Computed values

| formula | space group | functional | unit-cell edge length a [Å] | lattice constant c [Å] | crystal density [g/cm^3] | mean NN distance [Å] | minimum first-shell coordination distance d_min of In [Å] | longest In bond length in the first coordination shell [Å] |
|---|---|---|---|---|---|---|---|---|
| InGaScAlO6 | R3 | GGA-PBE | 5.221 | 13.92 | 5.344 | 1.984 | 2.105 | 2.313 |